Relaxed structures from a DFT study of these cases:
- a 2-atom Zn cluster on θ-TaN(0001), with a full layer of NH in the places of the next N
- a single Zn adatom on θ-TaN(0001), with a full layer of NH in the places of the next N
- a 3-atom Zn cluster on θ-TaN(0001), with a full layer of NH in the places of the next N
- a 4-atom Zn cluster on θ-TaN(0001), with a full layer of NH in the places of the next N
- a 5-atom Zn cluster on θ-TaN(0001), with a full layer of NH in the places of the next N
- a 6-atom Zn cluster on θ-TaN(0001), with a full layer of NH in the places of the next N

They can include metastable forms and reference structures, such as a clean host or a free molecule. Learned potentials proposed many of the starting structures, and made any amorphous part.

A slab (H12N48Ta48Zn4), relaxed in PBEsol with the first 36 atoms held:
112
Lattice="10.1499 0 0 -5.0749 8.79 0 0 0 29.4" pbc="T T F"
Ta 0 0 2
Ta 5.075 0 2
Ta 2.537 1.465 2
Ta 7.612 1.465 2
Ta 0 2.93 2
Ta 5.075 2.93 2
Ta -2.538 4.395 2
Ta 2.537 4.395 2
Ta 0 5.86 2
Ta 5.075 5.86 2
Ta -2.538 7.325 2
Ta 2.537 7.325 2
N 3.383 0 3.44
N 8.458 0 3.44
N 0.846 1.465 3.44
N 5.921 1.465 3.44
N -1.692 2.93 3.44
N 3.383 2.93 3.44
N 0.846 4.395 3.44
N 5.921 4.395 3.44
N -1.692 5.86 3.44
N 3.383 5.86 3.44
N -4.229 7.325 3.44
N 0.846 7.325 3.44
Ta 0 0 4.88
Ta 5.075 0 4.88
Ta 2.537 1.465 4.88
Ta 7.612 1.465 4.88
Ta 0 2.93 4.88
Ta 5.075 2.93 4.88
Ta -2.538 4.395 4.88
Ta 2.537 4.395 4.88
Ta 0 5.86 4.88
Ta 5.075 5.86 4.88
Ta -2.538 7.325 4.88
Ta 2.537 7.325 4.88
N 3.383 0 6.308
N 8.458 0 6.308
N 0.846 1.465 6.308
N 5.921 1.465 6.308
N -1.692 2.93 6.308
N 3.383 2.93 6.308
N 0.845 4.395 6.308
N 5.921 4.395 6.308
N -1.692 5.86 6.308
N 3.383 5.86 6.308
N -4.229 7.325 6.308
N 0.846 7.324 6.308
Ta 0 0 7.758
Ta 5.075 0 7.758
Ta 2.537 1.465 7.758
Ta 7.613 1.465 7.758
Ta -0.001 2.93 7.759
Ta 5.075 2.93 7.757
Ta -2.537 4.395 7.758
Ta 2.537 4.395 7.757
Ta 0 5.86 7.758
Ta 5.075 5.86 7.758
Ta -2.537 7.325 7.758
Ta 2.537 7.325 7.759
N 3.383 0.001 9.158
N 0.845 1.466 9.157
N 5.92 1.464 9.157
N -1.692 2.93 9.156
N 3.384 2.931 9.155
N 0.845 4.395 9.155
N 5.922 4.395 9.156
N -1.693 5.86 9.156
N 3.383 5.859 9.156
N -4.229 7.325 9.157
N 0.845 7.324 9.157
N 3.383 8.789 9.158
Ta -0.001 0.001 10.614
Ta 2.536 1.468 10.614
Ta 7.612 1.463 10.612
Ta -0.002 2.93 10.616
Ta 5.078 2.93 10.611
Ta -2.535 4.395 10.617
Ta 2.538 4.395 10.611
Ta -0.002 5.859 10.615
Ta 5.077 5.86 10.612
Ta -2.538 7.327 10.612
Ta 2.537 7.321 10.616
Ta -0.001 8.788 10.614
N 3.383 0.003 11.842
N 0.848 1.462 11.845
N 5.921 1.465 11.841
N 3.388 2.929 11.84
N 8.454 2.924 11.845
N 0.85 4.396 11.841
N 5.917 4.395 11.841
N -1.695 5.866 11.845
N 3.387 5.859 11.842
N -4.228 7.326 11.841
N 0.847 7.327 11.845
N 3.383 8.789 11.843
H 3.384 0.003 12.863
H 8.46 0.003 12.863
H 0.851 1.459 12.871
H 5.918 1.475 12.862
H 3.411 2.948 12.867
H 8.426 2.889 12.874
H 0.885 4.394 12.872
H 5.907 4.397 12.869
H 3.403 5.838 12.868
H -1.725 5.905 12.874
H 0.848 7.331 12.871
H 5.92 7.312 12.862
Zn -0.034 5.706 14.737
Zn -0.053 3.095 14.762
Zn -2.517 4.413 14.802
Zn 2.492 4.383 14.838

A slab (H12N48Ta48Zn4), relaxed in PBEsol with the first 36 atoms held:
112
Lattice="10.1499 0 0 -5.0749 8.79 0 0 0 29.4" pbc="T T F"
Ta 0 0 2
Ta 5.075 0 2
Ta 2.537 1.465 2
Ta 7.612 1.465 2
Ta 0 2.93 2
Ta 5.075 2.93 2
Ta -2.538 4.395 2
Ta 2.537 4.395 2
Ta 0 5.86 2
Ta 5.075 5.86 2
Ta -2.538 7.325 2
Ta 2.537 7.325 2
N 3.383 0 3.44
N 8.458 0 3.44
N 0.846 1.465 3.44
N 5.921 1.465 3.44
N -1.692 2.93 3.44
N 3.383 2.93 3.44
N 0.846 4.395 3.44
N 5.921 4.395 3.44
N -1.692 5.86 3.44
N 3.383 5.86 3.44
N -4.229 7.325 3.44
N 0.846 7.325 3.44
Ta 0 0 4.88
Ta 5.075 0 4.88
Ta 2.537 1.465 4.88
Ta 7.612 1.465 4.88
Ta 0 2.93 4.88
Ta 5.075 2.93 4.88
Ta -2.538 4.395 4.88
Ta 2.537 4.395 4.88
Ta 0 5.86 4.88
Ta 5.075 5.86 4.88
Ta -2.538 7.325 4.88
Ta 2.537 7.325 4.88
N 3.383 0.001 6.308
N 8.458 0 6.308
N 0.846 1.465 6.308
N 5.921 1.465 6.308
N -1.691 2.93 6.308
N 3.383 2.93 6.308
N 0.846 4.395 6.308
N 5.921 4.395 6.308
N -1.692 5.86 6.308
N 3.383 5.86 6.308
N -4.23 7.325 6.308
N 0.846 7.325 6.308
Ta -0.001 0 7.758
Ta 5.074 0 7.757
Ta 2.537 1.466 7.758
Ta 7.613 1.465 7.758
Ta 0 2.93 7.759
Ta 5.075 2.93 7.758
Ta -2.537 4.395 7.758
Ta 2.537 4.395 7.759
Ta 0 5.86 7.757
Ta 5.075 5.86 7.758
Ta -2.538 7.325 7.757
Ta 2.537 7.325 7.758
N 3.382 0.001 9.156
N 8.457 -0.001 9.157
N 0.846 1.464 9.156
N 5.921 1.465 9.157
N -1.691 2.93 9.157
N 3.384 2.929 9.156
N 0.846 4.394 9.155
N 5.922 4.396 9.157
N -1.692 5.861 9.155
N 3.382 5.859 9.157
N -4.23 7.324 9.157
N 0.845 7.326 9.155
Ta 5.073 0.002 10.612
Ta 2.536 1.467 10.617
Ta 7.614 1.465 10.614
Ta 0.001 2.928 10.617
Ta 5.077 2.931 10.611
Ta -2.534 4.396 10.615
Ta 2.538 4.393 10.616
Ta -0.001 5.861 10.609
Ta 5.074 5.858 10.614
Ta -2.539 7.327 10.612
Ta 2.534 7.322 10.615
Ta 5.072 8.789 10.611
N 0.842 1.458 11.845
N 5.921 1.467 11.841
N 3.391 2.93 11.845
N 8.454 2.93 11.845
N 0.843 4.4 11.841
N 5.922 4.395 11.842
N -1.693 5.864 11.841
N 3.384 5.863 11.845
N -4.231 7.326 11.841
N 0.843 7.327 11.841
N -1.69 8.787 11.842
N 3.382 8.789 11.842
H 8.459 0.003 12.863
H 0.829 1.41 12.875
H 5.907 1.46 12.862
H 3.439 2.919 12.875
H 8.446 2.931 12.871
H 0.82 4.446 12.872
H 5.918 4.396 12.863
H -1.68 5.883 12.868
H 3.389 5.87 12.871
H -4.218 7.334 12.862
H 0.821 7.327 12.868
H -1.683 8.776 12.869
Zn 0.166 2.97 14.715
Zn 2.417 4.271 14.721
Zn 2.54 1.463 14.823
Zn 0.021 5.811 14.89

A slab (H12N48Ta48Zn4), relaxed in PBEsol with the first 36 atoms held:
112
Lattice="10.1499 0 0 -5.0749 8.79 0 0 0 29.4" pbc="T T F"
Ta 0 0 2
Ta 5.075 0 2
Ta 2.537 1.465 2
Ta 7.612 1.465 2
Ta 0 2.93 2
Ta 5.075 2.93 2
Ta -2.538 4.395 2
Ta 2.537 4.395 2
Ta 0 5.86 2
Ta 5.075 5.86 2
Ta -2.538 7.325 2
Ta 2.537 7.325 2
N 3.383 0 3.44
N 8.458 0 3.44
N 0.846 1.465 3.44
N 5.921 1.465 3.44
N -1.692 2.93 3.44
N 3.383 2.93 3.44
N 0.846 4.395 3.44
N 5.921 4.395 3.44
N -1.692 5.86 3.44
N 3.383 5.86 3.44
N -4.229 7.325 3.44
N 0.846 7.325 3.44
Ta 0 0 4.88
Ta 5.075 0 4.88
Ta 2.537 1.465 4.88
Ta 7.612 1.465 4.88
Ta 0 2.93 4.88
Ta 5.075 2.93 4.88
Ta -2.538 4.395 4.88
Ta 2.537 4.395 4.88
Ta 0 5.86 4.88
Ta 5.075 5.86 4.88
Ta -2.538 7.325 4.88
Ta 2.537 7.325 4.88
N 8.457 0.001 6.308
N 0.845 1.466 6.308
N 5.92 1.464 6.308
N -1.693 2.932 6.31
N 3.382 2.929 6.308
N 0.847 4.395 6.308
N 5.921 4.396 6.309
N -1.693 5.86 6.309
N 3.385 5.86 6.31
N -4.229 7.324 6.309
N 0.847 7.325 6.308
N -1.693 8.788 6.31
Ta 0 0 7.755
Ta 2.535 1.463 7.758
Ta 7.61 1.467 7.757
Ta -0.001 2.933 7.757
Ta 5.075 2.93 7.755
Ta -2.539 4.398 7.761
Ta 2.54 4.394 7.757
Ta 0 5.86 7.755
Ta 5.078 5.86 7.762
Ta -2.539 7.323 7.762
Ta 2.54 7.326 7.757
Ta -0.001 8.787 7.758
N 8.459 0.007 9.157
N 0.839 1.468 9.157
N 5.915 1.462 9.157
N -1.697 2.939 9.164
N 3.384 2.924 9.157
N 0.851 4.399 9.157
N 5.919 4.391 9.162
N -1.688 5.861 9.163
N 3.393 5.86 9.165
N -4.231 7.329 9.163
N 0.851 7.321 9.157
N -1.697 8.781 9.166
Ta -0.005 0.009 10.599
Ta 2.531 1.456 10.615
Ta 7.606 1.474 10.614
Ta -0.006 2.94 10.615
Ta 5.07 2.922 10.599
Ta -2.533 4.388 10.63
Ta 2.548 4.395 10.614
Ta 0.01 5.86 10.6
Ta 5.067 5.86 10.63
Ta -2.533 7.333 10.633
Ta 2.549 7.325 10.615
Ta -0.005 8.78 10.615
N 8.457 0.004 11.843
N 0.842 1.468 11.843
N 5.917 1.462 11.842
N 3.382 2.926 11.842
N 0.85 4.396 11.843
N 0.85 7.324 11.843
N 3.389 0.01 11.856
N -1.687 2.921 11.854
N 5.917 4.389 11.907
N -1.688 5.859 11.916
N 3.373 5.86 11.854
N 5.918 7.327 11.916
H 5.662 3.945 12.803
H -1.141 5.852 12.789
H 5.637 7.797 12.789
H 3.385 0.002 12.878
H 8.436 0.023 12.863
H 5.91 1.444 12.863
H 0.834 1.494 12.863
H 3.37 2.91 12.863
H 8.452 2.932 12.877
H 0.876 4.388 12.863
H 3.388 5.857 12.877
H 0.876 7.33 12.863
Zn -3.375 5.875 13.188
Zn 7.401 4.4 15.37
Zn 5.197 5.721 15.371
Zn -2.712 6.961 15.515

A slab (H12N48Ta48Zn4), relaxed in PBEsol with the first 36 atoms held:
112
Lattice="10.1499 0 0 -5.0749 8.79 0 0 0 29.4" pbc="T T F"
Ta 0 0 2
Ta 5.075 0 2
Ta 2.537 1.465 2
Ta 7.612 1.465 2
Ta 0 2.93 2
Ta 5.075 2.93 2
Ta -2.538 4.395 2
Ta 2.537 4.395 2
Ta 0 5.86 2
Ta 5.075 5.86 2
Ta -2.538 7.325 2
Ta 2.537 7.325 2
N 3.383 0 3.44
N 8.458 0 3.44
N 0.846 1.465 3.44
N 5.921 1.465 3.44
N -1.692 2.93 3.44
N 3.383 2.93 3.44
N 0.846 4.395 3.44
N 5.921 4.395 3.44
N -1.692 5.86 3.44
N 3.383 5.86 3.44
N -4.229 7.325 3.44
N 0.846 7.325 3.44
Ta 0 0 4.88
Ta 5.075 0 4.88
Ta 2.537 1.465 4.88
Ta 7.612 1.465 4.88
Ta 0 2.93 4.88
Ta 5.075 2.93 4.88
Ta -2.538 4.395 4.88
Ta 2.537 4.395 4.88
Ta 0 5.86 4.88
Ta 5.075 5.86 4.88
Ta -2.538 7.325 4.88
Ta 2.537 7.325 4.88
N 8.457 0.001 6.308
N 0.845 1.466 6.307
N 5.92 1.464 6.307
N -1.693 2.932 6.31
N 3.382 2.929 6.307
N 0.847 4.394 6.307
N 5.921 4.396 6.309
N -1.693 5.86 6.308
N 3.385 5.86 6.31
N -4.229 7.324 6.309
N 0.847 7.326 6.307
N -1.693 8.788 6.31
Ta -0.001 0 7.755
Ta 2.535 1.462 7.757
Ta 7.61 1.468 7.757
Ta -0.001 2.932 7.756
Ta 5.074 2.93 7.755
Ta -2.54 4.398 7.76
Ta 2.54 4.394 7.757
Ta 0 5.86 7.752
Ta 5.078 5.86 7.763
Ta -2.54 7.322 7.76
Ta 2.541 7.326 7.757
Ta -0.001 8.788 7.756
N 8.459 0.006 9.156
N 0.839 1.466 9.156
N 5.914 1.464 9.156
N -1.696 2.94 9.162
N 3.384 2.923 9.156
N 0.85 4.398 9.154
N 5.918 4.394 9.165
N -1.689 5.86 9.157
N 3.394 5.86 9.167
N 0.851 7.322 9.154
N 5.917 7.325 9.164
N -1.696 8.78 9.162
Ta 10.143 0.004 10.599
Ta 2.533 1.455 10.613
Ta 7.607 1.475 10.613
Ta -0.003 2.937 10.613
Ta 5.068 2.925 10.598
Ta -2.531 4.388 10.629
Ta 2.546 4.392 10.614
Ta 0.009 5.86 10.596
Ta 5.061 5.86 10.638
Ta -2.532 7.332 10.627
Ta 2.546 7.329 10.614
Ta -0.003 8.783 10.612
N 8.458 0.005 11.841
N 0.844 1.465 11.841
N 5.919 1.464 11.842
N 3.383 2.925 11.841
N 0.849 4.399 11.84
N 0.846 7.319 11.84
N 3.389 0.008 11.852
N -1.685 2.92 11.852
N 5.928 4.388 11.929
N -1.681 5.863 11.911
N 3.366 5.859 11.855
N -4.221 7.332 11.926
H 5.673 3.863 12.78
H -1.105 5.879 12.779
H -4.478 7.84 12.785
H 8.431 0.028 12.862
H 5.915 1.424 12.863
H 0.837 1.502 12.862
H -1.687 2.936 12.879
H 3.357 2.903 12.862
H 0.849 4.412 12.864
H 3.341 5.862 12.876
H 0.835 7.302 12.867
H -1.68 8.775 12.874
Zn -3.37 5.852 13.128
Zn -2.321 4.362 15.128
Zn -0.895 6.485 15.272
Zn -3.395 6.654 15.536

A slab (H12N48Ta48Zn4, net moment 1.1 μB), relaxed in r2SCAN+rVV10 with the first 36 atoms held:
112
Lattice="10.1499 0 0 -5.0749 8.79 0 0 0 29.4" pbc="T T F"
Ta 0 0 2
Ta 5.075 0 2
Ta 2.537 1.465 2
Ta 7.612 1.465 2
Ta 0 2.93 2
Ta 5.075 2.93 2
Ta -2.538 4.395 2
Ta 2.537 4.395 2
Ta 0 5.86 2
Ta 5.075 5.86 2
Ta -2.538 7.325 2
Ta 2.537 7.325 2
N 3.383 0 3.44
N 8.458 0 3.44
N 0.846 1.465 3.44
N 5.921 1.465 3.44
N -1.692 2.93 3.44
N 3.383 2.93 3.44
N 0.846 4.395 3.44
N 5.921 4.395 3.44
N -1.692 5.86 3.44
N 3.383 5.86 3.44
N -4.229 7.325 3.44
N 0.846 7.325 3.44
Ta 0 0 4.88
Ta 5.075 0 4.88
Ta 2.537 1.465 4.88
Ta 7.612 1.465 4.88
Ta 0 2.93 4.88
Ta 5.075 2.93 4.88
Ta -2.538 4.395 4.88
Ta 2.537 4.395 4.88
Ta 0 5.86 4.88
Ta 5.075 5.86 4.88
Ta -2.538 7.325 4.88
Ta 2.537 7.325 4.88
N 3.383 0 6.314
N 8.458 0 6.315
N 0.846 1.465 6.314
N 5.921 1.465 6.314
N -1.691 2.93 6.314
N 3.383 2.93 6.316
N 0.846 4.395 6.314
N 5.921 4.395 6.314
N -1.692 5.86 6.315
N 3.383 5.86 6.314
N -4.23 7.325 6.314
N 0.846 7.325 6.314
Ta 0 0 7.769
Ta 5.074 0.001 7.769
Ta 2.537 1.466 7.77
Ta 7.613 1.465 7.769
Ta 0 2.93 7.772
Ta 5.075 2.93 7.769
Ta -2.537 4.395 7.769
Ta 2.537 4.395 7.77
Ta 0 5.86 7.768
Ta 5.074 5.86 7.77
Ta -2.538 7.325 7.768
Ta 2.537 7.325 7.769
N 3.388 0.002 9.172
N 8.458 0 9.171
N 0.843 1.469 9.174
N 5.918 1.46 9.173
N -1.685 2.93 9.175
N 3.382 2.929 9.172
N 0.843 4.391 9.174
N 5.919 4.401 9.174
N -1.691 5.86 9.169
N 3.388 5.859 9.174
N 0.842 7.331 9.172
N 5.917 7.319 9.173
Ta 5.074 0.003 10.638
Ta 2.545 1.48 10.643
Ta 7.621 1.451 10.638
Ta 0.001 2.929 10.648
Ta 5.062 2.931 10.634
Ta -2.527 4.409 10.638
Ta 2.547 4.381 10.642
Ta -0.016 5.863 10.634
Ta 5.075 5.859 10.642
Ta -2.531 7.314 10.634
Ta 2.543 7.337 10.637
Ta 5.057 8.787 10.635
N 0.849 1.446 11.869
N 5.927 1.479 11.866
N 3.391 2.93 11.868
N 8.439 2.93 11.87
N 0.85 4.411 11.865
N 5.928 4.383 11.866
N -1.694 5.863 11.864
N 3.371 5.864 11.867
N -4.222 7.338 11.865
N 0.851 7.316 11.863
N -1.703 8.786 11.863
N 3.382 8.789 11.867
H 8.46 0.002 12.879
H 0.844 1.351 12.883
H 5.925 1.487 12.879
H 3.462 2.916 12.883
H 8.373 2.93 12.884
H 5.935 4.367 12.879
H 0.843 4.49 12.88
H -1.707 5.883 12.879
H 3.369 5.892 12.883
H 0.852 7.321 12.879
H -4.198 7.358 12.878
H -1.704 8.754 12.88
Zn 0.152 2.962 14.725
Zn 2.406 4.265 14.792
Zn 2.531 1.456 14.889
Zn 0.005 5.816 14.952

A slab (H12N48Ta48Zn4), relaxed in RPBE with the first 36 atoms held:
112
Lattice="10.1499 0 0 -5.0749 8.79 0 0 0 29.4" pbc="T T F"
Ta 0 0 2
Ta 5.075 0 2
Ta 2.537 1.465 2
Ta 7.612 1.465 2
Ta 0 2.93 2
Ta 5.075 2.93 2
Ta -2.538 4.395 2
Ta 2.537 4.395 2
Ta 0 5.86 2
Ta 5.075 5.86 2
Ta -2.538 7.325 2
Ta 2.537 7.325 2
N 3.383 0 3.44
N 8.458 0 3.44
N 0.846 1.465 3.44
N 5.921 1.465 3.44
N -1.692 2.93 3.44
N 3.383 2.93 3.44
N 0.846 4.395 3.44
N 5.921 4.395 3.44
N -1.692 5.86 3.44
N 3.383 5.86 3.44
N -4.229 7.325 3.44
N 0.846 7.325 3.44
Ta 0 0 4.88
Ta 5.075 0 4.88
Ta 2.537 1.465 4.88
Ta 7.612 1.465 4.88
Ta 0 2.93 4.88
Ta 5.075 2.93 4.88
Ta -2.538 4.395 4.88
Ta 2.537 4.395 4.88
Ta 0 5.86 4.88
Ta 5.075 5.86 4.88
Ta -2.538 7.325 4.88
Ta 2.537 7.325 4.88
N 3.383 0 6.336
N 8.458 0 6.336
N 0.846 1.465 6.336
N 5.921 1.465 6.336
N -1.692 2.93 6.336
N 3.383 2.93 6.335
N 0.846 4.395 6.335
N 5.921 4.395 6.336
N -1.692 5.86 6.336
N 3.383 5.86 6.336
N -4.229 7.325 6.336
N 0.846 7.325 6.336
Ta 0 0 7.815
Ta 5.075 0 7.815
Ta 2.537 1.465 7.815
Ta 7.612 1.465 7.815
Ta 0 2.93 7.815
Ta 5.075 2.93 7.815
Ta -2.538 4.395 7.816
Ta 2.537 4.395 7.815
Ta 0 5.86 7.816
Ta 5.075 5.86 7.815
Ta -2.538 7.325 7.815
Ta 2.538 7.325 7.816
N 3.383 0 9.241
N 8.458 0 9.241
N 0.846 1.466 9.24
N 5.92 1.465 9.241
N -1.692 2.93 9.241
N 3.383 2.931 9.24
N 0.846 4.395 9.241
N 5.92 4.395 9.241
N -1.692 5.86 9.241
N 3.383 5.86 9.241
N -4.229 7.325 9.24
N 0.846 7.325 9.241
Ta 0 0 10.726
Ta 5.075 0 10.728
Ta 2.538 1.465 10.726
Ta 7.612 1.465 10.727
Ta 0 2.93 10.727
Ta 5.075 2.93 10.726
Ta -2.538 4.395 10.728
Ta 2.537 4.395 10.727
Ta 0 5.86 10.727
Ta 5.075 5.861 10.727
Ta -2.537 7.325 10.728
Ta 2.538 7.326 10.728
N 3.383 0 11.985
N 8.459 0.002 11.986
N 0.846 1.464 11.984
N 5.92 1.466 11.985
N -1.692 2.93 11.985
N 3.384 2.93 11.984
N 0.846 4.395 11.985
N 5.92 4.395 11.985
N -1.691 5.86 11.985
N 3.383 5.86 11.985
N -4.229 7.326 11.985
N 0.846 7.325 11.985
H 3.383 0.002 13.003
H 8.467 0.014 13.004
H 0.848 1.468 13.002
H 5.919 1.465 13.003
H -1.689 2.929 13.003
H 3.379 2.931 13.002
H 0.848 4.393 13.003
H 5.91 4.395 13.003
H -1.689 5.86 13.004
H 3.384 5.858 13.003
H -4.229 7.326 13.003
H 0.845 7.323 13.004
Zn -0.009 3.208 16.561
Zn 2.444 4.557 16.577
Zn 1.92 2.583 18.513
Zn 0.564 5.048 18.619

A slab (H12N48Ta48Zn4, net moment 1.3 μB), relaxed in r2SCAN+rVV10 with the first 36 atoms held:
112
Lattice="10.1499 0 0 -5.0749 8.79 0 0 0 29.4" pbc="T T F"
Ta 0 0 2
Ta 5.075 0 2
Ta 2.537 1.465 2
Ta 7.612 1.465 2
Ta 0 2.93 2
Ta 5.075 2.93 2
Ta -2.538 4.395 2
Ta 2.537 4.395 2
Ta 0 5.86 2
Ta 5.075 5.86 2
Ta -2.538 7.325 2
Ta 2.537 7.325 2
N 3.383 0 3.44
N 8.458 0 3.44
N 0.846 1.465 3.44
N 5.921 1.465 3.44
N -1.692 2.93 3.44
N 3.383 2.93 3.44
N 0.846 4.395 3.44
N 5.921 4.395 3.44
N -1.692 5.86 3.44
N 3.383 5.86 3.44
N -4.229 7.325 3.44
N 0.846 7.325 3.44
Ta 0 0 4.88
Ta 5.075 0 4.88
Ta 2.537 1.465 4.88
Ta 7.612 1.465 4.88
Ta 0 2.93 4.88
Ta 5.075 2.93 4.88
Ta -2.538 4.395 4.88
Ta 2.537 4.395 4.88
Ta 0 5.86 4.88
Ta 5.075 5.86 4.88
Ta -2.538 7.325 4.88
Ta 2.537 7.325 4.88
N 8.457 0 6.314
N 0.846 1.466 6.314
N 5.921 1.464 6.314
N -1.693 2.931 6.317
N 3.382 2.929 6.314
N 0.846 4.395 6.314
N 5.921 4.396 6.314
N -1.693 5.86 6.314
N 3.385 5.86 6.316
N -4.229 7.324 6.314
N 0.846 7.326 6.314
N -1.693 8.789 6.317
Ta 0 0 7.767
Ta 2.536 1.462 7.769
Ta 7.611 1.468 7.769
Ta -0.002 2.933 7.769
Ta 5.075 2.93 7.767
Ta -2.54 4.399 7.772
Ta 2.54 4.395 7.769
Ta -0.001 5.86 7.767
Ta 5.079 5.86 7.772
Ta -2.54 7.321 7.772
Ta 2.54 7.325 7.769
Ta -0.002 8.787 7.769
N 8.463 0.006 9.174
N 0.838 1.464 9.175
N 5.913 1.466 9.175
N -1.696 2.937 9.179
N 3.388 2.924 9.174
N 0.848 4.402 9.175
N 5.919 4.392 9.178
N -1.688 5.86 9.178
N 3.392 5.86 9.179
N -4.231 7.328 9.178
N 0.848 7.318 9.175
N -1.696 8.783 9.18
Ta -0.002 0.005 10.624
Ta 2.541 1.442 10.639
Ta 7.616 1.488 10.639
Ta -0.022 2.938 10.639
Ta 5.073 2.925 10.624
Ta 2.556 4.407 10.639
Ta 0.002 5.86 10.624
Ta 2.557 7.312 10.639
Ta -0.022 8.782 10.639
Ta -2.535 4.389 10.656
Ta 5.069 5.86 10.656
Ta -2.535 7.331 10.658
N 3.387 0.007 11.881
N 8.445 0.005 11.864
N 0.847 1.48 11.865
N 5.922 1.45 11.865
N -1.688 2.923 11.879
N 3.37 2.925 11.865
N 0.858 4.388 11.864
N 3.374 5.86 11.879
N 0.858 7.332 11.864
N 5.916 4.389 11.951
N -1.683 5.859 11.952
N 5.915 7.331 11.953
H 5.642 3.919 12.815
H -1.142 5.855 12.817
H 5.635 7.803 12.814
H 3.393 0.019 12.894
H 8.406 0.017 12.877
H 5.929 1.414 12.877
H 0.853 1.519 12.877
H 3.334 2.915 12.877
H 8.466 2.912 12.893
H 0.89 4.366 12.877
H 3.36 5.859 12.892
H 0.89 7.353 12.877
Zn -3.384 5.864 13.184
Zn 7.455 4.463 15.389
Zn 5.232 5.758 15.399
Zn -2.686 7.035 15.443

A slab (H12N48Ta48Zn4), relaxed in RPBE with the first 36 atoms held:
112
Lattice="10.1499 0 0 -5.0749 8.79 0 0 0 29.4" pbc="T T F"
Ta 0 0 2
Ta 5.075 0 2
Ta 2.537 1.465 2
Ta 7.612 1.465 2
Ta 0 2.93 2
Ta 5.075 2.93 2
Ta -2.538 4.395 2
Ta 2.537 4.395 2
Ta 0 5.86 2
Ta 5.075 5.86 2
Ta -2.538 7.325 2
Ta 2.537 7.325 2
N 3.383 0 3.44
N 8.458 0 3.44
N 0.846 1.465 3.44
N 5.921 1.465 3.44
N -1.692 2.93 3.44
N 3.383 2.93 3.44
N 0.846 4.395 3.44
N 5.921 4.395 3.44
N -1.692 5.86 3.44
N 3.383 5.86 3.44
N -4.229 7.325 3.44
N 0.846 7.325 3.44
Ta 0 0 4.88
Ta 5.075 0 4.88
Ta 2.537 1.465 4.88
Ta 7.612 1.465 4.88
Ta 0 2.93 4.88
Ta 5.075 2.93 4.88
Ta -2.538 4.395 4.88
Ta 2.537 4.395 4.88
Ta 0 5.86 4.88
Ta 5.075 5.86 4.88
Ta -2.538 7.325 4.88
Ta 2.537 7.325 4.88
N 8.457 0.001 6.334
N 0.845 1.466 6.334
N 5.92 1.464 6.334
N -1.693 2.932 6.337
N 3.383 2.929 6.334
N 0.846 4.395 6.334
N 5.921 4.396 6.337
N -1.693 5.86 6.337
N 3.385 5.86 6.337
N -4.229 7.324 6.337
N 0.846 7.325 6.334
N -1.693 8.788 6.337
Ta 0 0 7.811
Ta 2.536 1.463 7.812
Ta 7.611 1.467 7.812
Ta -0.002 2.933 7.812
Ta 5.075 2.93 7.811
Ta -2.539 4.398 7.82
Ta 2.54 4.395 7.812
Ta 0 5.86 7.811
Ta 5.078 5.86 7.82
Ta -2.539 7.322 7.82
Ta 2.54 7.325 7.812
Ta -0.001 8.787 7.812
N 8.459 0.006 9.237
N 0.839 1.468 9.238
N 5.914 1.462 9.238
N -1.697 2.939 9.248
N 3.384 2.923 9.238
N 0.851 4.399 9.237
N 5.919 4.393 9.248
N -1.689 5.86 9.248
N 3.394 5.86 9.248
N -4.231 7.327 9.248
N 0.851 7.321 9.238
N -1.697 8.781 9.248
Ta -0.005 0.009 10.708
Ta 2.53 1.455 10.724
Ta 7.605 1.474 10.723
Ta -0.005 2.941 10.724
Ta 5.07 2.921 10.709
Ta 2.549 4.394 10.723
Ta 0.01 5.86 10.708
Ta 2.549 7.326 10.724
Ta -0.005 8.779 10.724
Ta -2.535 4.39 10.754
Ta 5.069 5.86 10.754
Ta -2.535 7.33 10.754
N 3.39 0.013 11.992
N 8.457 0.005 11.977
N 0.842 1.469 11.978
N 5.918 1.461 11.977
N -1.685 2.917 11.992
N 3.381 2.925 11.977
N 0.851 4.396 11.978
N 3.368 5.86 11.992
N 0.851 7.324 11.978
N 5.919 4.391 12.058
N -1.69 5.86 12.061
N -4.231 7.327 12.061
H 5.656 3.935 12.938
H -1.14 5.855 12.926
H 5.64 7.801 12.926
H 3.399 0.027 13.01
H 8.435 0.025 12.995
H 5.911 1.435 12.995
H 0.836 1.498 12.995
H -1.678 2.906 13.01
H 3.362 2.907 12.995
H 0.879 4.387 12.995
H 3.355 5.86 13.01
H 0.879 7.333 12.995
Zn -3.377 5.872 13.485
Zn -2.581 7.209 15.845
Zn 7.542 4.495 15.896
Zn 5.204 5.876 15.892
